First-principles data

compound	symmetry	case	theory	remark	VBM depth below vacuum [eV]
3R-MoSSe	R3m	sheet, 1 layer	LDA	doubtful	5.7
ScGa2Al3N6	C2/m	(010) surface, 8.9 Å film	PBE	-	4.9
monoclinic Pt1 S2 Se2 Sn1	#10	2D form, 2-layer	PBE+D3(BJ)	-	5.6
orthorhombic Hg1 Mg2 O4 Zn1 (010) surface	#38	d_slab = 15.9 Å	PBE	-	5.6